Simulation summary

Calculations on dissolved Zr in Pd2Si in P-62m (rich limits set by the pure elements or spontaneous vacancies, ignoring other compounds) with r²SCAN (remark: this method missed its lab check; this route is in doubt) yield a Q (V_Pd mechanism, equilibrium, Pd-rich, from the most stable site) of 4.15 eV and an activation energy for Pd-vacancy-mediated diffusion at equilibrium under Si-rich conditions, referenced to the most stable site of 1.80 eV.